Simulation summary

Calculations on Y2Cu3Zn4Al (P-4m2) with PBEsol yield a DOS within ~0.4 eV of EF of 0.523 states/eV per atom.

With HSE06, we obtain for a neutral hydrogen interstitial defect (Hᵢ) in Ta₂W₄Mo (#166) (supercell of 28 atoms) a DOS within ~0.4 eV of EF of 0.299 states/eV per atom.

With HSE06, we obtain for a (101̄0)-oriented MnFeAs surface (#189) (16.1 Å thin film) a work function Φ of 4.26 eV.

Calculations on In substituting for Sn (next to 2 Si and 2 Sn) in Sn3Ge8Si (Pmm2) (1 in 12) with LDA (remark: doubtful: it includes the strain energy of another functional's geometry) yield a ΔE_sub of 0.19 eV.